First-principles data

1. BaLa2Pt [R-3m], neutral H interstitial, 28-atom cell, from the pure elements: r²SCAN formation energy E_f -0.9 eV
2. ordered Hf₀.₇₅Ti₀.₂₅C [Cmce]: PET-OMat-S (machine-learned potential) transverse elastic wave velocity in the polycrystal 3.662 km/s, Debye temperature (elastic) 518.4 K
3. Ga₃AlP₃Sb [R3m], (11-20) face, 6.0 Å film: mBEEF (remark: doubtful: it includes the strain energy of another functional's geometry) surface energy 0.7 J m-2
4. InAl2AsSb2 [Imm2], (010) surface, 12.9 Å film: TASK IP 5.2 eV
5. Ti₃S₅Te [P3m1], neutral Ti vacancy defect (site 3 of 3), 36-atom cell: GFN1-xTB (tight binding) electronic density of states near the Fermi level (within about 0.4 eV) 1.084 states/eV per atom
6. Ti3IrCo2 [P4/mmm], neutral Ti vacancy (8-fold site), 24-atom cell: PBEsol average outward relaxation of the first-neighbor shell around the defect 0.035 Å, maximum host-atom displacement Δr_max 0.103 Å
7. N₂S₃Cl₂ [P2₁]: rVV10 volume per atom 21 Å^3/atom
8. Au₂Ag₂GaSn₇ [P1], far pair: r²SCAN electronic density of states near the Fermi level (within about 0.4 eV) 0.396 states/eV per atom, defect pairing energy (negative when pairing is favourable) -0.062 eV
9. WPt₅ [R32], (10-10) face, 8.3 Å film: EAM (force field) surface energy 2.4 J m-2
10. ordered Zr₀.₆Ti₀.₄O [C2/m]: optB86b-vdW (remark: doubtful: the average over energy may be far from the value at the Fermi level itself, and can even change the other way) electronic density of states near the Fermi level (within about 0.4 eV) 0.451 states/eV per atom
11. La₃RhNi₂Sn₃ [P-62m], (10-10) face, 12.8 Å film: HSE06 (remark: doubtful: it includes the strain energy of another functional's geometry) surface energy 1.1 J m-2
12. LaRh2P2 [P4/nmm], (100) surface, 12.5 Å film: rVV10 (remark: doubtful: it includes the strain energy of another functional's geometry) surface energy 1.1 J m-2
13. Fe₂Pd₈Au [C2/m], (100) face, 13.2 Å film: HSE06 magnetic moment 0.9 Bohr magnetons per atom
14. Fe₂Co₂Pd [I4/mmm], (101) face, 10.9 Å film: r²SCAN E_vac − E_F 4.3 eV
15. BaCuSb [P6₃/mmc]: r²SCAN volume per atom 29 Å^3/atom
16. SrCaCu₂P₂ [P-3m1], neutral Ca antisite on the Cu site, 24-atom cell: r²SCAN electronic density of states near the Fermi level (within about 0.4 eV) 0.302 states/eV per atom
17. HgAl₂S₄ [I-4], Zn substituting for Al (site 2 of 2), 1 in 16: PBEsol+D3(BJ) total spin moment m_s of the cell 1 μ_B, largest local spin magnetic moment μ_spin 0.134 μ_B
18. NbCuTe₂ [P2₁/m], (010) face, 7.5 Å film: r²SCAN IP 4.7 eV
19. RuIr3S8 [R-3]: revTPSS (remark: doubtful: it includes the strain energy of another functional's geometry) E_form -0.3 eV atom⁻¹
20. CuZn₂Al, (100) film, about 9 Å thick (on the ordered crystal's own axes): PBEsol+D3(BJ) E_vac − E_F 4.5 eV
21. Fe₅CoNi₄ [P4/m], (110) face, 7.9 Å film: r²SCAN E_vac − E_F 4.2 eV
22. SnPt₇Al₄ [Cm], middle pair: OFR2 (remark: doubtful: it includes the strain energy of another functional's geometry) defect pairing energy (negative when pairing is favourable) 0.170 eV
23. AgCu₄Al₃ [P3m1], (11-20) face, 6.8 Å film: HSE06 electronic density of states near the Fermi level (within about 0.2 eV) 0.245 states/eV per atom
24. InAu₃Sn [Pmmn], (100) face, 5.5 Å film: MS1 (remark: doubtful) electronic density of states near the Fermi level (within about 0.2 eV) 0.441 states/eV per atom